First-principles data

Formula & Space group & System & Method & Quadrupole coupling eQVzz/h of ⁸⁷Sr [MHz] & Net spin on the atom (in its Voronoi cell) [electrons] \\
\hline
monoclinic HfO2 & P2_1/c & hafnium-site strontium adjacent to hafnium-site niobium (Sr_Hf–Nb_Hf), charge -2, spin 1/2, about C1 symmetry, nucleus: Sr with 7 O at 2.29 to 2.47 Å, part of the defect, 3.31 Å from the atom with the most spin & DD-PBE0 on HSE06 geometries & 40.2 & 0.000 \\
monoclinic ZrO2 & - & oxygen vacancy adjacent to zirconium-site strontium (V_O–Sr_Zr), charge -1, spin 1/2, on the O site with 3 Zr at a mean 2.09 Å, about C1 symmetry, nucleus: Sr with 6 O at 2.29 to 2.53 Å, part of the defect, 3.78 Å from the atom with the most spin & PBEsol on HSE06 geometries & 92.5 & 0.143 \\